Computed values

## Ge3 Mo1 Nb4 in I4/mcm
DFT (r2SCAN) results
V/N: 16.3 Å^3/atom

## As2 K2 Pb1 Sn1(112̄0) slab in P3m1, 8.4 Å thick film
DFT (r2SCAN) results
computed electronic band gap: 0.72 eV

## Ca3 S1 Si1 in Imma
DFT (PBEsol) results
orientationally averaged effective hole mass (harmonic average): 0.715 m₀
G_Hill: 17.27 GPa
aggregate Young's modulus Y (VRH): 45.51 GPa
Poisson's ratio (Hill): 0.318
longitudinal acoustic velocity (polycrystalline average): 5.447 km/s
speed of sound (shear waves, polycrystal): 2.816 km/s

## Al1 Ga1 Lu2 Se2 Te6 Zn2 in P1
hybrid DFT (HSE06) results
V/N: 32.8 Å^3/atom

## ordered HgSe₀.₅Te₀.₅(100) slab in Pmn2₁, 13.4 Å thick film
HSE12s results
computed lowest direct bandgap: 1.032 eV

## Cu2Al3 in P-3m1, Na substituting for Al (11-fold site), 1 in 27
hybrid DFT (HSE06) results
DOS near E_F (about ±0.4 eV): 0.217 states/eV per atom

## Ni2SnTe2 in P63/mmc, sheet, 1 layer
r2SCAN+D3(BJ) results
DOS near E_F (about ±0.2 eV): 0.500 states/eV per atom

## Hf3MoRu2 in P4/mmm, (110) surface, 9.1 Å film
DFT (PBEsol) results
surface energy σ: 2.54 J m⁻²